DFT results

At the r2SCAN level, an As dangling bond with one As, one Ga and one In back-bond, its As atom replaced by O, near the interface of Al2O3 on As-terminated In0.5Ga0.5As(001) (interface 2: In0.5Ga0.5As(001)/Al2O3, lower In0.5Ga0.5As face, As termination, 1.3 Å into In0.5Ga0.5As) (remark: one site in one model; shallow levels aren't counted; the defect moves or rebonds away from this site) shows a stable charge state q for E_F anywhere in the In0.5Ga0.5As band gap of -1 e.

At the r2SCAN level, interstitial hydrogen close to the interface between pseudomorphic In0.5Ga0.5As and InP(001) (3.4 Å into InP from interface 1, bonded to 1 P in charge state +1 and to 1 In in charge state -1) (remark: one site in one model; shallow levels aren't counted; its depth differs with its charge) shows a stable charge state q for E_F anywhere in the In0.5Ga0.5As band gap of 1 e.